DFT results

Crystal  Symmetry  Method  Result
Y5ScIn4  P4/mmm, no. 123  DFT (r2SCAN)  mean Bader basin volume (Y) 20.0 Å³; mean Bader basin volume (Sc) 29.0 Å³; mean Bader basin volume (In) 35.4 Å³
Sb2Se  C2/m, no. 12  r²SCAN+rVV10  mean Bader basin volume (Sb) 27.7 Å³; mean Bader basin volume (Se) 30.4 Å³
SrCuSn3  Cmcm, no. 63  DFT (r2SCAN)  mean Bader basin volume (Sr) 20.2 Å³; mean Bader basin volume (Cu) 18.0 Å³; mean Bader basin volume (Sn) 30.8 Å³
Na5NpO4  C2/m  r²SCAN+U  mean Bader basin volume (Na) 12.5 Å³; mean Bader basin volume (Np) 17.0 Å³; mean Bader basin volume (O) 19.4 Å³
Rb4AgI2Br  P2/m, no. 10  r²SCAN+rVV10  mean Bader basin volume (Rb) 31.1 Å³; mean Bader basin volume (Ag) 57.1 Å³; mean Bader basin volume (I) 63.8 Å³; mean Bader basin volume (Br) 51.7 Å³
TiTaZn  Cmme, no. 67  DFT (r2SCAN)  mean Bader basin volume (Ti) 12.6 Å³; mean Bader basin volume (Ta) 20.2 Å³; mean Bader basin volume (Zn) 16.7 Å³
C14H15ClN2  P21, no. 4  r²SCAN+rVV10  mean Bader basin volume (C) 9.0 Å³; mean Bader basin volume (H) 6.8 Å³; mean Bader basin volume (N) 17.6 Å³; mean Bader basin volume (Cl) 31.8 Å³
CuScTe2  P-421m  r²SCAN+rVV10  mean Bader basin volume (Cu) 16.5 Å³; mean Bader basin volume (Sc) 11.6 Å³; mean Bader basin volume (Te) 35.4 Å³
Mg2Au3  I4/mmm, no. 139  DFT (r2SCAN)  mean Bader basin volume (Mg) 5.6 Å³; mean Bader basin volume (Au) 25.4 Å³
TiTa6Sn  Amm2, no. 38  DFT (r2SCAN)  mean Bader basin volume (Ti) 11.6 Å³; mean Bader basin volume (Ta) 18.6 Å³; mean Bader basin volume (Sn) 23.0 Å³
C20H8O6  I41md  r²SCAN+rVV10  mean Bader basin volume (C) 9.3 Å³; mean Bader basin volume (H) 6.0 Å³; mean Bader basin volume (O) 17.9 Å³
La3Ni2Sn7  Cmmm, no. 65  DFT (r2SCAN)  mean Bader basin volume (La) 23.7 Å³; mean Bader basin volume (Ni) 16.4 Å³; mean Bader basin volume (Sn) 27.6 Å³